Computed values

L12 Pd$_{3}$Sn (+3% biaxial strain parallel to (111)) was studied in DFT (PBEsol) (remark: doubtful: two programs disagree under PBEsol), where its n(193 nm) equals 1.349.
Within DFT (r2SCAN), lithium monouranate in Cmmm (remark: without LO-TO splitting) is found to have a highest optical phonon frequency at Γ of 718 cm^-1.
Pd$_{3}$V$_{2}$S$_{8}$ in P$\bar{3}$m1 was studied in PET-OMat-S+D3(BJ) (machine-learned potential) (remark: without LO-TO splitting), where its highest optical phonon frequency at Γ equals 542 cm^-1.
Fe$_{3}$Co$_{3}$PdNi$_{5}$ in Pmm2 (at 4 GPa) was studied in DFT (r2SCAN), where its magnetization M equals 1.48 μB per atom.
Within DFT (r2SCAN), In$_{2}$AlN$_{2}$As in P3m1 (+2% (0001) biaxial strain, out-of-plane dimension fixed) is found to have an average in-plane stress (tensile positive) of 4.316 GPa.
Within DFT (PBEsol), Mn$_{3}$Cu in Pmmn (uniaxial strain ∥ [001]: -0.75%) (remark: doubtful) is found to have an electronic density of states near the Fermi level (within about 0.2 eV) of 1.054 states/eV per atom, an electron spin polarization in an energy window around E$_{F}$ of 15.59 %, a largest on-site spin moment of 1.095 Bohr magnetons, an E(ε) − E(0) of 2.514 meV atom⁻¹ and a uniaxial stress (+ tensile, − compressive) of -4.388 GPa.
Pd2AuTe6 in P-31m (+2.4% biaxial strain in the (0001) plane, other dimensions held) was studied in r2SCAN-L, where its calculated band gap E$_{g}$ equals 0.00 eV.
Co$_{2}$AuCuSn$_{4}$ in P$\bar{3}$m1 was studied in r2SCAN+rVV10, where its average volume per atom equals 18.2 Å3/atom.
Within PBEsol0, InAlW$_{2}$O$_{8}$ in P$\bar{3}$m1 is found to have a calculated min. direct gap of 6.125 eV and a median optical transition energy of 9.907 eV.
Within MACE-MPA-0+D3(BJ) (machine-learned potential), YAlB$_{2}$O$_{6}$ in R$\bar{3}$ is found to have a formation energy of -3.13 eV/atom.
In the lab, CuAlS2 (chalcopyrite, I-42d) shows a refractive index of 2.4. copper aluminum sulfide in Pmn2$_{1}$ was studied in DFT (PBEsol) (remark: doubtful: two programs disagree under PBEsol), where its n(193 nm) equals 2.547 and its k (193 nm) equals 1.877.
Within DFT (PBEsol), InGaZnO4 in R3m (+1.5% biaxial strain in the (11-20) plane) (remark: doubtful) is found to have a direction-averaged hole mass m$_{h}$ (harmonic mean) of 0.993 m_0.